{"formula": "iron gallium sulfide (Fe2Ga2S5)", "sg": "P63/mmc", "xc": "r²SCAN+rVV10", "log moment slope with log volume": 0.17, "hydrostatic bulk modulus [GPa]": 45.1}
{"formula": "copper magnesium zinc sulfide (CuMgZn2S4)", "sg": "I-42m", "xc": "r2SCAN", "log moment slope with log volume": 4.81, "hydrostatic bulk modulus [GPa]": 71.9}
{"formula": "Fe-Pd compound FePd2", "sg": "I4/mmm", "xc": "r2SCAN", "log moment slope with log volume": 0.13, "hydrostatic bulk modulus [GPa]": 169}
{"formula": "Mn-Ni-Pt compound MnNi2Pt8", "sg": "C2/m", "xc": "r2SCAN", "log moment slope with log volume": 0.77, "hydrostatic bulk modulus [GPa]": 229}
{"formula": "NdCo2Ge2", "sg": "I4/mmm", "xc": "r2SCAN", "remark": "4f moments left out", "log moment slope with log volume": 2.54, "hydrostatic bulk modulus [GPa]": 113}
{"formula": "Al2HfIr2Mn2Ta", "sg": "P-4m2", "xc": "r2SCAN", "log moment slope with log volume": 0.95, "hydrostatic bulk modulus [GPa]": 175}
{"formula": "MgFePt6", "sg": "P4/mmm", "xc": "r2SCAN", "log moment slope with log volume": 0.78, "hydrostatic bulk modulus [GPa]": 225}
{"formula": "Fe-Ir compound FeIr3", "sg": "Pmmm", "xc": "r2SCAN", "log moment slope with log volume": 0.92, "hydrostatic bulk modulus [GPa]": 303}
{"formula": "Ca-La compound Ca3La5", "sg": "P4/mmm", "xc": "r2SCAN", "log moment slope with log volume": 2.06, "hydrostatic bulk modulus [GPa]": 19.6}
{"formula": "lanthanum rhodium iridium antimonide (La2Rh3IrSb4)", "sg": "P-4m2", "xc": "r2SCAN", "log moment slope with log volume": 3.42, "hydrostatic bulk modulus [GPa]": 125}
{"formula": "scandium magnesium carbide (Sc2Mg2C)", "sg": "R-3m", "xc": "r2SCAN", "log moment slope with log volume": 0.65, "hydrostatic bulk modulus [GPa]": 58.5}
{"formula": "Nb-Mo-Fe compound Nb4Mo3Fe", "sg": "Pmmm", "xc": "r2SCAN", "log moment slope with log volume": 3.32, "hydrostatic bulk modulus [GPa]": 204}
{"formula": "copper ruthenium oxide (CuRuO3)", "sg": "Im-3", "xc": "r2SCAN", "log moment slope with log volume": 0.79, "hydrostatic bulk modulus [GPa]": 243}
{"formula": "Nb-Cr-Fe compound NbCrFe", "sg": "Amm2", "xc": "r2SCAN", "log moment slope with log volume": 2.51, "hydrostatic bulk modulus [GPa]": 188}
{"formula": "Ba4Ir6O19", "sg": "I23", "xc": "r2SCAN", "log moment slope with log volume": 1.65, "hydrostatic bulk modulus [GPa]": 122}
{"formula": "ScMgHfFe", "sg": "P4mm", "xc": "r2SCAN", "log moment slope with log volume": 1.44, "hydrostatic bulk modulus [GPa]": 66.7}